Computed values

According to r2SCAN on HSE06 geometries, Mo on Hf's site in monoclinic HfO2 (space group P21/c) (charge +1, spin 1/2, about C1 symmetry, nucleus: Hf with 7 O at 2.04 to 2.23 Å, 3.41 Å from the atom with the most spin) (remark: hardly checked against measurements for such a metal; the isotropic part lacks core polarization) has an A_iso(¹⁷⁷Hf) of 24.6 MHz and a dipolar ¹⁷⁷Hf hyperfine coupling constant T (A∥ = a_iso + 2T) of 1.08 MHz.

At the PBEsol on HSE06 geometries level, the H–C complex (H_i–C_O) in HfZrO4 (space group Pc) (polar orthorhombic phase, Hf and Zr in alternate (001) planes, charge 0, spin 1/2, on the O site with 2 Hf and 1 Zr at a mean 2.11 Å, about C1 symmetry, nucleus: Hf with 6 O at 2.05 to 2.23 Å, 1 C at 2.29 Å and 1 H at 2.48 Å, 2.29 Å from the atom with the most spin) (remark: this charge is never the stable one; the isotropic part lacks core polarization) shows an A_iso(¹⁷⁷Hf) of 88.5 MHz and a dipolar ¹⁷⁷Hf hyperfine coupling constant T (A∥ = a_iso + 2T) of 13.0 MHz.

According to r2SCAN on HSE06 geometries, P on the Si site (P_Si) in hafnon (HfSiO4) (charge -2, spin 1/2, about C1 symmetry, nucleus: Hf with 8 O at 2.03 to 2.29 Å, 3.47 Å from the atom with the most spin) (remark: this charge is never the stable one; the isotropic part lacks core polarization) has an A_iso(¹⁷⁷Hf) of -5.66 MHz and a dipolar ¹⁷⁷Hf hyperfine coupling constant T (A∥ = a_iso + 2T) of -0.21 MHz.